According to r²SCAN, MgZrIr4Zn2 in P4/mmm has a wavelength at the reflectance minimum of 650 nm and a R_min at the reflectivity dip of 47 %.
At the r²SCAN level, AgCo2Se4 in Fd-3m shows a wavelength at the reflectance minimum of 390 nm and a R_min at the reflectivity dip of 36 %.